DFT results

[HSE] Cu3SbS4 (P-43m), ordered P-42m structure (remark: doubtful: it includes the strain energy of another functional's geometry): energy relative to the P-43m order = 0.023 meV/atom
[HSE] ScB3N4 (Amm2), Imm2 order (remark: doubtful: a label or description may not fit the structure that was computed): energy relative to the P-43m order = -224.7 meV/atom
[GGA-PBEsol] HgZn3S4 (P-43m), ordered P-42m structure: energy relative to the P-43m order = -0.001 meV/atom
[SCAN] NaAg3HfS4 (Ima2) (remark: doubtful: it includes the strain energy of another functional's geometry): energy relative to the P-43m order = 78.20 meV/atom
[HSE] NaAu3ZrTe4 (Ima2) (remark: doubtful: it includes the strain energy of another functional's geometry): energy relative to the P-43m order = 95.27 meV/atom
[GGA-PBEsol] Hg3ZnS4 (Amm2), Imm2 order: energy relative to the P-43m order = 11.20 meV/atom